Simulation summary

Calculations on a near-interface O vacancy in a-SiO2/β-Ga2O3(-201) (interface 2, depth 5.8 Å into a-SiO2, 2 silicon neighbors) with DFT-HSE06 (remark: one site in one model; not converged with the cell's size; this method missed its lab check) yield an effective correlation energy U_eff at charge state +1 of -1.73 eV.
With HISS, we obtain for a near-interface arsenic vacancy in the HfO2/Ga-terminated GaAs(001) stack (site 1.8 Å inside GaAs from interface 1, where the upper (001) face of GaAs, terminated by cations, meets HfO2, with 4 Ga nearest neighbours) (remark: one site in one model; the defect moves or rebonds away from this site; includes a wider rearrangement of the stack; not converged with the cell's size; the same calculation in HSE06 missed its lab check) an effective correlation energy U_eff at charge state -2 of -1.52 eV and an effective correlation energy U_eff at charge state -3 of 2.31 eV.
With TASK, we obtain for In-for-P substitution near the interface of Al2O3 with In-terminated InP(001) (4.7 Å into the InP from interface 2, the lower cation-terminated (001) face of InP against Al2O3, at a site bonded to 4 In) (remark: one site in one model; the same calculation in HSE06 missed its lab check) an effective correlation energy U_eff at charge state +1 of 0.20 eV, an effective correlation energy U_eff at charge state 0 of 0.49 eV and an effective correlation energy U_eff at charge state -1 of 0.49 eV.
Calculations on an Al vacancy near the interface of SiO2 on the polar faces of Al0.25Ga0.75N (3.9 Å into the Al0.25Ga0.75N from interface 2, the N face, (000-1), of Al0.25Ga0.75N against SiO2, at a site bonded to 4 N) with DFT-HSE06 (remark: one site in one model; a broken-symmetry spin state; this method missed its lab check) yield an effective correlation energy U_eff at charge state 0 of 0.97 eV.
With DFT-r2SCAN, we obtain for the V-for-Si substitution in the near-interface region of SiO2 on polar-oriented 4H-SiC (within the 4H-SiC layer, 1.3 Å from its C-polar (000-1) face adjoining SiO2 at interface 2, site bonded to 4 C) (remark: one site in one model) an effective correlation energy U_eff at charge state 0 of 1.12 eV.
With DFT-r2SCAN, we obtain for a Ga vacancy near the interface of SiO2 on polar GaN (6.0 Å into the GaN from interface 1 (Ga-face (0001) GaN against SiO2), site bonded to 4 N) (remark: one site in one model; the defect moves or rebonds away from this site; the same calculation in HSE06 missed its lab check) an effective correlation energy U_eff at charge state +1 of -0.19 eV and an effective correlation energy U_eff at charge state 0 of 0.84 eV.
With TASK, we obtain for V_Ga close to the coherent Al0.25Ga0.75N/GaN(0001) heterointerface, Al0.25Ga0.75N strained to GaN (4.2 Å inside GaN from its N-polar (000-1) interface with Al0.25Ga0.75N (interface 2), bonded to 4 N) (remark: one site in one model; the defect moves or rebonds away from this site; includes a wider rearrangement of the stack; the same calculation in HSE06 missed its lab check) an effective correlation energy U_eff at charge state +3 of 1.24 eV.
Calculations on V_Al near the Al0.5Ga0.5N/GaN(0001) interface, with the Al0.5Ga0.5N pseudomorphic (3.5 Å inside Al0.5Ga0.5N, measured from interface 2 with the N-polar (000-1) face of GaN, bonded to 4 N) with DFT-HSE06 (remark: one site in one model; the defect moves or rebonds away from this site; not converged with the cell's size; a broken-symmetry spin state; this method missed its lab check) yield an effective correlation energy U_eff at charge state +2 of -0.31 eV.